Formula	Space group	Functional	Result
LaSc2Au3	P4/mmm	DFT-r2SCAN	mean Bader charge on lanthanum atoms 1.34 e; mean Bader charge on scandium atoms 1.66 e; mean Bader charge on gold atoms -1.55 e
Nb2BS MAX phase	-	DFT-r2SCAN	mean Bader charge on niobium atoms 1.43 e; mean Bader charge on boron atoms -1.63 e; mean Bader charge on sulfur atoms -1.23 e
Sc3MgNi8	R3m	DFT-r2SCAN	mean Bader charge on scandium atoms 1.51 e; mean Bader charge on magnesium atoms 1.55 e; mean Bader charge on nickel atoms -0.76 e
CdAlCrO4	P4122	r²SCAN+U	mean Bader charge on cadmium atoms 1.27 e; mean Bader charge on aluminum atoms 2.58 e; mean Bader charge on chromium atoms 1.85 e; mean Bader charge on oxygen atoms -1.43 e
Er3CrS6	Pnnm	DFT-r2SCAN	mean Bader charge on erbium atoms 1.96 e; mean Bader charge on chromium atoms 1.42 e; mean Bader charge on sulfur atoms -1.22 e
TlTaOI4	C2	r²SCAN+rVV10	mean Bader charge on thallium atoms 0.61 e; mean Bader charge on tantalum atoms 2.34 e; mean Bader charge on oxygen atoms -1.18 e; mean Bader charge on iodine atoms -0.44 e
SrAg2GaF8	P2/m	DFT-r2SCAN	mean Bader charge on silver atoms 1.06 e; mean Bader charge on strontium atoms 1.74 e; mean Bader charge on gallium atoms 2.19 e; mean Bader charge on fluorine atoms -0.76 e
SrCu2In4	Pnma	DFT-r2SCAN	mean Bader charge on strontium atoms 1.31 e; mean Bader charge on copper atoms -0.50 e; mean Bader charge on indium atoms -0.08 e